Computed values

| Crystal | Symmetry | Functional | Remark | Result |
|---|---|---|---|---|
| Er2Yb3Mg4 intermetallic | I4mm, No. 107 | PBE | 4f moments left out | magnetization M 0.0 μB/atom |
| CsLi2Ga2Sn2 intermetallic | R-3m, No. 166 | r2SCAN | - | magnetization M 0.0 μB/atom |
| Mg2BeTeF4 | I-42d, No. 122 | PBE | - | magnetization M 0.0 μB/atom |
| tungsten cobalt boride W3CoB3 | Cmcm, No. 63 | PBE | - | calculated bandgap energy 0.0 eV |